Calculations on a-S₄₀Sb₆₀ with r²SCAN+rVV10 (remark: a learned potential made the glass; this method failed its lab check; its conductivities tend to be low) yield an Allen-Feldman thermal conductivity at 600 K of 0.179 W/m·K.

Calculations on a-Al₂O₃-HfO₂ (molar ratio 90.5:9.5) with r²SCAN+rVV10 (remark: a learned potential made the glass; this method failed its lab check; its conductivities tend to be low) yield an Allen-Feldman thermal conductivity at 100 K of 0.522 W/m·K, an Allen-Feldman thermal conductivity at 150 K of 0.856 W/m·K, an Allen-Feldman thermal conductivity at 200 K of 1.12 W/m·K, an Allen-Feldman thermal conductivity at 250 K of 1.32 W/m·K, an Allen-Feldman thermal conductivity at 400 K of 1.65 W/m·K and an Allen-Feldman thermal conductivity at 500 K of 1.76 W/m·K.

With r²SCAN+rVV10, we obtain for a-Al₂O₃-TiO₂-HfO₂ (molar ratio 39.9:40.6:19.6) (remark: a learned potential made the glass; this method failed its lab check; its conductivities tend to be low) an Allen-Feldman thermal conductivity at 100 K of 0.463 W/m·K, an Allen-Feldman thermal conductivity at 150 K of 0.727 W/m·K, an Allen-Feldman thermal conductivity at 200 K of 0.932 W/m·K, an Allen-Feldman thermal conductivity at 250 K of 1.09 W/m·K, an Allen-Feldman thermal conductivity at 400 K of 1.34 W/m·K and an Allen-Feldman thermal conductivity at 500 K of 1.42 W/m·K.

With r²SCAN+rVV10, we obtain for a-Al₀.₇₄Si₀.₁₈Ba₀.₀₈O₀.₈₇N₀.₄₅ (remark: a learned potential made the glass; this method failed its lab check; its conductivities tend to be low) an Allen-Feldman thermal conductivity at 100 K of 0.442 W/m·K, an Allen-Feldman thermal conductivity at 150 K of 0.694 W/m·K, an Allen-Feldman thermal conductivity at 200 K of 0.884 W/m·K, an Allen-Feldman thermal conductivity at 250 K of 1.02 W/m·K, an Allen-Feldman thermal conductivity at 400 K of 1.26 W/m·K and an Allen-Feldman thermal conductivity at 500 K of 1.34 W/m·K.

Calculations on a-Si₀.₉₃Al₀.₀₇O₁.₀₉N₀.₅₉ with r²SCAN+rVV10 (remark: a learned potential made the glass; this method failed its lab check; its conductivities tend to be low) yield an Allen-Feldman thermal conductivity at 600 K of 1.31 W/m·K.

With r²SCAN+rVV10, we obtain for amorphous Si89Ge11 oxide (remark: a learned potential made the glass; this method failed its lab check; its conductivities tend to be low) an Allen-Feldman thermal conductivity at 600 K of 1.03 W/m·K.

With r²SCAN+rVV10, we obtain for a-Te₆₄Sb₂₁Si₁₅ (remark: a learned potential made the glass; this method failed its lab check; its conductivities tend to be low) an Allen-Feldman thermal conductivity at 100 K of 0.118 W/m·K, an Allen-Feldman thermal conductivity at 150 K of 0.123 W/m·K, an Allen-Feldman thermal conductivity at 200 K of 0.125 W/m·K, an Allen-Feldman thermal conductivity at 250 K of 0.125 W/m·K, an Allen-Feldman thermal conductivity at 400 K of 0.127 W/m·K and an Allen-Feldman thermal conductivity at 500 K of 0.127 W/m·K.

Calculations on amorphous Ga39Sn32In29 oxide with r²SCAN+rVV10 (remark: a learned potential made the glass; this method failed its lab check; its conductivities tend to be low) yield an Allen-Feldman thermal conductivity at 100 K of 0.439 W/m·K, an Allen-Feldman thermal conductivity at 150 K of 0.585 W/m·K, an Allen-Feldman thermal conductivity at 200 K of 0.686 W/m·K, an Allen-Feldman thermal conductivity at 250 K of 0.757 W/m·K, an Allen-Feldman thermal conductivity at 400 K of 0.868 W/m·K and an Allen-Feldman thermal conductivity at 500 K of 0.902 W/m·K.

Calculations on a-B₁₂C₇₉H₉ (2.801 g/cc) with r²SCAN+rVV10 (remark: a learned potential made the glass; the glass is under strong stress; this method failed its lab check; its conductivities tend to be low) yield an Allen-Feldman thermal conductivity at 600 K of 3.09 W/m·K.

Calculations on a-(TeO₂)₀.₈(Li₂O)₀.₁₅(TiO₂)₀.₀₅ with r²SCAN+rVV10 (remark: a learned potential made the glass; this method failed its lab check; its conductivities tend to be low) yield an Allen-Feldman thermal conductivity at 100 K of 0.297 W/m·K, an Allen-Feldman thermal conductivity at 150 K of 0.387 W/m·K, an Allen-Feldman thermal conductivity at 200 K of 0.450 W/m·K, an Allen-Feldman thermal conductivity at 250 K of 0.495 W/m·K, an Allen-Feldman thermal conductivity at 400 K of 0.569 W/m·K and an Allen-Feldman thermal conductivity at 500 K of 0.593 W/m·K.

With r²SCAN+rVV10, we obtain for a-Se₅₆As₃₁Ge₁₃ (remark: a learned potential made the glass; this method failed its lab check; its conductivities tend to be low) an Allen-Feldman thermal conductivity at 100 K of 0.136 W/m·K, an Allen-Feldman thermal conductivity at 150 K of 0.144 W/m·K, an Allen-Feldman thermal conductivity at 200 K of 0.148 W/m·K, an Allen-Feldman thermal conductivity at 250 K of 0.150 W/m·K, an Allen-Feldman thermal conductivity at 400 K of 0.153 W/m·K and an Allen-Feldman thermal conductivity at 500 K of 0.153 W/m·K.

Calculations on a-TiO₂-BaO (molar ratio 74:26) with r²SCAN+rVV10 (remark: a learned potential made the glass; this method failed its lab check; its conductivities tend to be low) yield an Allen-Feldman thermal conductivity at 600 K of 0.951 W/m·K.

Calculations on a-HfO₂-Ta₂O₅-SiO₂ (molar ratio 60.6:14.3:25.1) with r²SCAN+rVV10 (remark: a learned potential made the glass; this method failed its lab check; its conductivities tend to be low) yield an Allen-Feldman thermal conductivity at 100 K of 0.332 W/m·K, an Allen-Feldman thermal conductivity at 150 K of 0.450 W/m·K, an Allen-Feldman thermal conductivity at 200 K of 0.539 W/m·K, an Allen-Feldman thermal conductivity at 250 K of 0.605 W/m·K, an Allen-Feldman thermal conductivity at 400 K of 0.720 W/m·K and an Allen-Feldman thermal conductivity at 500 K of 0.759 W/m·K.

Calculations on a-Y₀.₆₃Sc₀.₂₁Zr₀.₀₉Hf₀.₀₇O₁.₀₅N₀.₃₅ with r²SCAN+rVV10 (remark: a learned potential made the glass; this method failed its lab check; its conductivities tend to be low) yield an Allen-Feldman thermal conductivity at 600 K of 1.03 W/m·K.

With r²SCAN+rVV10, we obtain for amorphous C44B35Si21 at 2.629 g/cm³ (remark: a learned potential made the glass; this method failed its lab check; its conductivities tend to be low) an Allen-Feldman thermal conductivity at 100 K of 0.500 W/m·K, an Allen-Feldman thermal conductivity at 150 K of 0.849 W/m·K, an Allen-Feldman thermal conductivity at 200 K of 1.13 W/m·K, an Allen-Feldman thermal conductivity at 250 K of 1.34 W/m·K, an Allen-Feldman thermal conductivity at 400 K of 1.72 W/m·K and an Allen-Feldman thermal conductivity at 500 K of 1.85 W/m·K.

With r²SCAN+rVV10, we obtain for a-In₂O₃-ZnO-Al₂O₃ (molar ratio 40.7:51.9:7.4) (remark: a learned potential made the glass; this method failed its lab check; its conductivities tend to be low) an Allen-Feldman thermal conductivity at 100 K of 0.439 W/m·K, an Allen-Feldman thermal conductivity at 150 K of 0.568 W/m·K, an Allen-Feldman thermal conductivity at 200 K of 0.656 W/m·K, an Allen-Feldman thermal conductivity at 250 K of 0.716 W/m·K, an Allen-Feldman thermal conductivity at 400 K of 0.806 W/m·K and an Allen-Feldman thermal conductivity at 500 K of 0.832 W/m·K.